Simulation summary

Al(acac) adsorbed on Mo(110), acac: acetylacetonate by rev-vdW-DF2 → d_max(Al-O) within the adsorbate 1.87 Å, d(C–O) in the adsorbate 1.41 Å
Al(C2H5)(acac) adsorbed on Al/Ir-terminated IrAl(110), acac: acetylacetonate by rev-vdW-DF2 → d_max(Al-O) within the adsorbate 1.88 Å, d_max(C-O) within the adsorbate 1.46 Å
Al(acac)(CH3)2/Ru(0001), acac: acetylacetonate by rev-vdW-DF2 (remark: a pose with a barely broken bond is lower; some starts fell apart, so it may be short-lived) → d_max(Al-O) within the adsorbate 1.84 Å, d_max(C-O) within the adsorbate 1.44 Å